Calculated properties

According to RPBE//rev-vdW-DF2, the reaction RuO(PhEt)* → RuO* + PhEt* on Ru(0001) (PhEt: ethylbenzene) (remark: DFT didn't follow the whole path; an earlier saddle may be higher) has an E_TS − E_IS, with the adsorbed reactant as initial state of 1.55 eV.